Simulation summary

As hopping along Si⁰-Si²⁺-O at a Si(110)/SiO2 interface, model A (entry 40: Si-Si 2.33 Å, Si-O-Si 145°) at +1.6% strain with charge +1 by PET-MAD (a learned potential) => energy change in the hop 0.926 eV, migration barrier 1.98 eV
Cu hopping along O-Si⁴⁺-O in amorphous SiO2, model B (around 55: Si-O-Si 130° and 135°) with charge +1 by PET-MAD (a learned potential) => energy change in the hop 0.621 eV, migration barrier 0.963 eV
Li migration along the Si⁰–Si²⁺–O path at the Si(001)/SiO2 interface under +6.0% strain (model A, entry 10, Si–Si distance 2.37 Å, Si–O–Si angle 138°) by PET-MAD (a learned potential) => energy change in the hop -0.645 eV, migration barrier 0.121 eV
Ge diffusion hop along the Si⁰–C–NH pathway, with C on the Si¹⁺ site and NH on the O site, in Si(110)/SiO2 interface model A at a strain of +1.4% (entry 46: Si–Si = 2.36 Å, ∠Si–O–Si = 146°) by HSE06 hybrid DFT => energy change in the hop -1.32 eV, migration barrier 1.42 eV
gallium moving along the O-Sc-O linkage formed by scandium substitution for Si⁴⁺ in model C of a thick interface between Si(001) and SiO2 (around site 2, Si-O-Si angles of 129° and 114°) by HSE06 hybrid DFT => energy change in the hop 0.229 eV, migration barrier 0.469 eV
B atom diffusing along Si(0)–Si(II)–O at the model B (001) Si–SiO2 interface (entry 20, 2.36 Å Si–Si bond, 142° Si–O–Si angle) by HSE06 (VASP, on relaxed structures, arrangements: 3, mesh: 4, test path: True) => energy change in the hop -0.559 eV, migration barrier 1.15 eV
germanium migration via Si³⁺–Si³⁺–O in Si(001)/SiO2 interface model B (entry 1, d(Si–Si) = 2.26 Å, ∠Si–O–Si = 123°) by PET-MAD (a learned potential) => energy change in the hop -2.43 eV, migration barrier 0 eV
atom of carbon moving along Si(III)–O–Si(IV) over the 178° Si–O–Si bridge (no. 32) at the interface between (110)-oriented silicon and SiO2 (model D) by PET-MAD (a learned potential) => energy change in the hop 1.97 eV, migration barrier 2.01 eV
S hopping along Si⁴⁺-O-Ge(for Si⁴⁺) in amorphous SiO2, model B (across 1: Si-O-Si 114°) at -2.1% strain by PET-MAD (a learned potential) => energy change in the hop -0.902 eV, migration barrier 0.939 eV
S diffusing via the Si²⁺-O-Si³⁺ path across bridge 28 (bond angle 144°) in model C of the Si(110)/SiO2 interface strained by -0.1% by PET-MAD (a learned potential) => energy change in the hop 0.500 eV, migration barrier 1.13 eV
interfacial Si hop in Si(001)/SiO2 at ε = +1.4% (model B, path O-Si⁴⁺-O around site 20, θ(Si-O-Si) = 149°, 144°) by PET-MAD (a learned potential) => energy change in the hop 0.0831 eV, migration barrier 0.625 eV
O migration path Sn(on Si0)-Si2+-CH2(on O) (SiO2/Si(001) interface, model A, entry #7, Si-Si = 2.40 Å, Si-O-Si = 136 deg) by PET-MAD (a learned potential) => energy change in the hop 1.41 eV, migration barrier 3.12 eV